DFT results

cyclo[C(CCH)CHCHCHCH] adsorbed on Mo(110); RPBE//rev-vdW-DF2 (remark: the same calculation in rev-vdW-DF2 missed its lab check); formation energy (against CH4(g) and H2(g)): 7.60 eV
NH2 adsorbed on Ru(0001) precovered with 2.5 acac per nm², 1.59 nm² cell, acac: acetylacetonate; RPBE//rev-vdW-DF2 (remark: the same calculation in rev-vdW-DF2 missed its lab check on clean surfaces); formation energy (against NH3(g) and H2(g)): -0.08 eV
interstitial H₂ in amorphous InGaZnO_x (In:Ga:Zn = 4:1:1), avg. of sites next to voids, EC − EF = 0, ref. H₂(g); HSE06 (relaxed in HSE06) (remark: a learned potential made the glass; not checked against measurements); formation energy (charge 0, where H2 stays whole): 0.26 eV
adsorbed Al(C₂H₅)₃Cl on Al/Sc-terminated Al₃Sc(111); rev-vdW-DF2 (remark: this method missed its lab check); formation energy (against Al(s), CH4(g), HCl(g) and H2(g)): 1.71 eV
amorphous indium zinc oxide (In:Zn = 1:2 in atomic ratio) with interstitial fluorine, site where it relaxes to a fluoride ion in charge state -1, F coordinated to two In atoms at 2.19 and 2.34 Å, EF at the CBM, relative to ½F₂; HSE06 (relaxed in HSE06) (remark: a learned potential made the glass; not checked against measurements; one site in one model); formation energy (charge -1): -3.31 eV
CH₃CH₂CH₂ on the Ni/Si-terminated NiSi(010) surface (b < a < c setting); optB88-vdW//rev-vdW-DF2 (remark: the same calculation in rev-vdW-DF2 missed its lab check); formation energy (against CH4(g) and H2(g)): 0.87 eV
CCN on Al-terminated γ-TiAl(110); optB88-vdW//rev-vdW-DF2 (remark: the same calculation in rev-vdW-DF2 missed its lab check); formation energy (against CH4(g), NH3(g) and H2(g)): 2.30 eV
N on O's site in amorphous In-Ga oxide (In:Ga = 1:2), at an O site originally bonded to Ga at 1.94 Å, Ga at 1.97 Å, In at 2.19 Å, Fermi level at the conduction band minimum, against ½N2 and ½O2; HISS (remark: a learned potential made the glass; not checked against measurements, and a related check on crystals missed; one site in one model); formation energy (charge +1): 6.59 eV; formation energy (charge -1): 3.82 eV
nitrogen incorporated in place of oxygen in the amorphous InGaZnO₄ network, Fermi energy at the conduction band edge, ½N₂ and ½O₂ reference states, O site formerly bound to Ga (1.81 Å), Zn (2.00 Å), In (2.10 Å); HSE06 hybrid DFT (remark: a learned potential made the glass; not checked against measurements, and a related check on crystals missed; a single hole may be bound too weakly; one site in one model); formation energy (charge 0): 4.84 eV
Ru(CO)₂ on Al-terminated RuAl(100); optB88-vdW//rev-vdW-DF2 (remark: the same calculation in rev-vdW-DF2 missed its lab check); formation energy (against Ru(s), CH4(g), H2O(g) and H2(g)): 2.16 eV
Ta(CH3)2NCl2 adsorbed on N-terminated ε-TaN(10-11); r2SCAN+rVV10//rev-vdW-DF2 (remark: the same calculation in rev-vdW-DF2 missed its lab check; some starts fell apart, so it may be short-lived); formation energy (against Ta(s), CH4(g), HCl(g), NH3(g) and H2(g)): -4.94 eV
amorphous indium zinc oxide (In:Zn = 1:1 in atomic ratio) with interstitial oxygen, at a site where it rests at charge 0 as a peroxide ion, with O bonded to Zn at 1.94 Å, In at 2.22 Å, Zn at 2.38 Å, and O bonded to Zn at 1.95 Å, In at 2.28 Å, Zn at 2.47 Å, Fermi level at the conduction band minimum, against ½O2; HSE06 (relaxed in HSE06) (remark: a learned potential made the glass; not checked against measurements, and a related check on crystals missed; one site in one model); formation energy (charge 0): 1.03 eV; formation energy (charge -1): 0.80 eV; formation energy (charge -2): -0.06 eV